Computed values

At the vdW-DF2 level, HfPbS3Te (P3m1) (on the lattice of HfSnS3Te) shows a calculated band gap of 0.00 eV.
According to r2SCAN+SOC, Pb4S2SeTe (I-4m2) (at 1.5 GPa) (remark: doubtful: the gap is so narrow that the bands may be crossed or inverted) has a calculated band gap of 0.08 eV.
At the HSE06+D3(BJ) level, Br3IPd2Te2 (Pm) shows a calculated band gap of 0.43 eV.
According to HSE06 hybrid DFT, perovskite bismuth indate (Pna21) (+1.5% biaxial strain in the (010) plane) has a calculated band gap of 4.24 eV.
At the r2SCAN meta-GGA level, K3Nb2O8Sc (P-3m1) shows a calculated band gap of 4.44 eV.
At the rVV10 level, S4Se2Sn2Ti (P-3m1) shows a calculated band gap of 0.29 eV.
At the DFT (PBEsol) level, As3B5N2 (Imm2) shows a calculated band gap of 0.00 eV.
At the r2SCAN meta-GGA level, AuPt2Zn (Pmm2) (on the lattice of Pt2CuZn) shows a calculated band gap of 0.00 eV.